Calculated properties

Task: estimate the OFR2 result for the Hf-Ti-Pt-In compound HfTiPt9In [I4/mmm, #139] (remark: doubtful: it includes the strain energy of another functional's geometry).
Answer: enthalpy of formation -0.84 eV atom⁻¹